Calculated properties

Na2CO3 (C2/m) (+1.5% isotropic strain within the (001) plane) was studied in PBEsol (remark: doubtful), where its mh* (harmonic average over directions) equals 3.266 m_e. Within PBEsol+D3, PbSiCl6 (P312) (+1.5% [11-20]/[0001] shear strain) (remark: doubtful) is found to have a mh* (harmonic average over directions) of 2.190 m_e. Within PBEsol, In2GaAl2Sb5 (Cm) is found to have a mh* (harmonic average over directions) of 0.075 m_e. Within LAK, Nb2O5 (Pmmn) is found to have a mh* (harmonic average over directions) of 2.164 m_e. Within vdW-DF-cx, MgCdZn2O4 (Amm2) (+1.6% [010] uniaxial strain) is found to have a mh* (harmonic average over directions) of 0.537 m_e, a total energy per atom referenced to zero strain of 1.044 meV/atom and a uniaxial stress (+ tensile, − compressive) of 1.510 GPa. RbAlPBr (Cc) was studied in PBE+D3(BJ) (remark: doubtful), where its mh* (harmonic average over directions) equals 2.055 m_e. Within mBJ, Ba3SrZr2O8 (Amm2) (+3% strain along the [001] axis, no transverse cell relaxation) (remark: doubtful) is found to have a mh* (harmonic average over directions) of 1.984 m_e. PbGeTi2O6 (P4/mmm) (at 10 GPa) was studied in LDA, where its mh* (harmonic average over directions) equals 0.390 m_e. Within r2SCAN, ordered AlP0.6As0.4 (I-4m2) is found to have a mh* (harmonic average over directions) of 0.356 m_e. Within PBEsol, GeSiO4 (P21) (-3% uniaxial strain along [100]) (remark: doubtful) is found to have a mh* (harmonic average over directions) of 2.748 m_e. Within PBEsol, Hf2TiSiO8 (I-4m2) (+1.2% shear strain between [110] and [001]) is found to have a mh* (harmonic average over directions) of 5.362 m_e, a total energy per atom referenced to zero strain of 0.305 meV/atom and a σ_shear of 0.705 GPa. Cs2ScAgCl6 (P4/mmm) was studied in PBEsol, where its mh* (harmonic average over directions) equals 0.838 m_e.